{"compound": "polar orthorhombic (Pca21) HfO2 with Eu on 18.8% of the cation sites and compensating vacancies on 4.69% of the O sites", "system": "stress-free, one quasi-random Hf26Eu6O61 cell, single domain, axis 1 the long one and 3 along the polarization as counted from fluorite", "method": "PBEsol", "remark": "not checked against measurements; the polar phase is strongly distorted; a more distorted form of the stress-free polar phase is lower; functionals disagree widely", "piezoelectric modulus e33 [C/m2]": -1.11}
{"compound": "4H-SiC(0001) with each top-layer Si atom saturated by one H", "system": "recoil ejection of H from the surface, primary knock-on atom H in the topmost position, 1 H–Si bond to the slab, directed along the normal toward vacuum, 0.98 nm² cell, 0 K", "method": "r2SCAN molecular dynamics", "remark": "not checked against measurements; from the kinematics of one elastic head-on hit from behind, so not a sputtering threshold", "minimum incident He ion energy to reach the recoil threshold [eV]": 6.17, "minimum incident Ne ion energy to reach the recoil threshold [eV]": 21.9, "minimum incident Ar ion energy to reach the recoil threshold [eV]": 41.3, "minimum incident Kr ion energy to reach the recoil threshold [eV]": 84.5, "minimum incident Xe ion energy to reach the recoil threshold [eV]": 131, "threshold electron energy for knock-on ejection [keV]": 1.82}
{"compound": "an intermediate of the gas-phase ligand exchange Ti(CH3)2Cp2 + AlCl3 → Ti(CH3)2CpCl + AlCpCl2", "system": "singlet, with both the old and the new bonds", "method": "ωB97X-D3(BJ)", "Al-C bond distance (bond that forms during the reaction) [Å]": 2.05, "bond order (Mayer) of the Al–C bond formed on going from reactants to products": 0.98}
{"compound": "Σ5 (310)[001] symmetric tilt grain boundary of Cu3Au-type Al3Sc with substitutional Mg on Al sites", "system": "GB solute coverage = 1.89 atoms nm⁻²", "method": "PBEsol + Landauer transport", "remark": "the same calculation in r2SCAN missed its lab check on pure metals' clean boundaries; may not be converged", "added area-specific resistance vs. the undoped boundary [fΩ m²]": 0, "area-specific resistance [fΩ m²]": 1.76, "average reflection probability R [%]": 50.6, "Landauer–Büttiker conductance per unit area [×10¹⁵ S/m²]": 0.2873}
{"compound": "the reaction Al(N(CH3)2)(Cp)* → Al(N(CH3)2)* + (Cp)* on Al-terminated Ni2Al3(10-11)", "method": "rev-vdW-DF2", "dTS(Al-C), breaking bond [Å]": 2.48, "ν_imag of the transition state (magnitude, slab frozen) [cm⁻¹]": 41, "q_ads(TS), net Bader charge [e]": -1.10, "ΔE_ZPE‡ for the forward reaction [eV]": 0.01}
{"compound": "hcp Ru (11-22)[1-100] symmetric tilt grain boundary containing S", "system": "one solute per 0.95 nm² of boundary area", "method": "r2SCAN", "remark": "this method missed its lab check", "energy change on moving the solute from a substitutional site in bulk Ru to the most stable segregation site [eV]": -0.89}
{"compound": "ordered Hf0.5Zr0.5O2", "space_group": "Pc, #7", "system": "pair made of interstitial H and La substituting for Zr, polar orthorhombic phase, Hf and Zr in alternate (001) planes, charge +1, spin 1/2, about C1 symmetry, nucleus: Zr with 7 O at 2.02 to 2.27 Å, 2.12 Å from the atom with the most spin", "method": "HSE06", "remark": "a lower, rearranged state exists; the isotropic part is numerically unsure by about 3 MHz; the isotropic part lacks core polarization", "isotropic component of the ⁹¹Zr hyperfine tensor [MHz]": 16.3}
{"compound": "fluorinated wurtzite ZnO(10-10), with 11.9 F per nm²", "system": "surface Zn atom (bonded to 2 F and O, and to 2 F of the adsorbate; 2.6 Å below the adsorbate-free surface's top heavy atom) beside reacted MoF6 (split into F5MoO (with O from the slab, on Zn) and F (on Zn)), coverage 0.75 per nm²", "method": "r2SCAN ΔSCF on r2SCAN+rVV10 geometries", "remark": "its lab check passed, but had no case like this; the surface is metastable, as it has a lower form; other products may be lower", "zinc 2p3/2 core-electron binding energy shift (ΔCEBE) from the same level in the substrate [eV]": 0.99, "initial-state component of the Zn 2p3/2 binding energy shift with respect to the substrate line [eV]": 0.25, "Zn 2p3/2 core-level shift from the substrate line (final-state part only) [eV]": 0.74}
{"compound": "corundum (Al2O3)", "system": "interstitial Ni, charge +1, spin 1/2, about Ci symmetry, nucleus: Al with 6 O at 1.83 to 2.03 Å, 2.81 Å from the atom with the most spin, mean of 2 alike", "method": "HSE06", "remark": "the isotropic part lacks core polarization", "smallest-magnitude principal value of the ²⁷Al hyperfine tensor [MHz]": 0.60, "intermediate-magnitude principal value of the ²⁷Al hyperfine tensor [MHz]": -1.90, "aluminum-27 A-tensor principal value with the largest magnitude [MHz]": -2.05}
{"compound": "bixbyite In2O3", "space_group": "Ia-3", "system": "Mg on In's site next to Si on In's site, charge +1, spin 1/2, on the In site with 6 O at a mean 2.18 Å and the In site with 6 O at a mean 2.19 Å, about C1 symmetry, nucleus: Mg with 5 O at 2.06 to 2.15 Å, part of the defect, 2.13 Å from the atom with the most spin", "method": "r2SCAN on HSE06 geometries", "remark": "a lower, rearranged state exists", "e²qQ/h for ²⁵Mg [MHz]": 7.75, "site spin magnetisation (Voronoi-cell integration) [electrons]": -0.005}
{"compound": "gas-phase reaction MoO2(acac)2 + cyclo[NHSiH2NHSiH2] → MoO2(NHSiH2NHSiH2OC(CH3)(CHC(O)(CH3)))(acac)", "system": "second reactant: a molecular model of a silazane ring of two Si; surface modeled: silicon nitride; acac: acetylacetonate", "method": "ωB97X-D3(BJ)", "Hirshfeld charge of the molybdenum atom in the product [e]": 0.92, "partial charge on the reaction-site silicon of the product (Hirshfeld) [e]": 0.41}
{"compound": "hafnon (HfSiO4)", "system": "pair made of a missing Hf atom and F substituting for O, charge 0, spin 1/2, about C1 symmetry, nucleus: Si with 4 O at 1.60 to 1.69 Å, 1.69 Å from the atom with the most spin", "method": "HSE06", "remark": "this charge is never the stable one; the isotropic part lacks core polarization", "smallest-magnitude principal value of the ²⁹Si hyperfine tensor [MHz]": 31.0, "middle principal silicon-29 HFC value by magnitude [MHz]": 33.6, "silicon-29 hyperfine interaction along the principal axis of strongest coupling [MHz]": 34.4}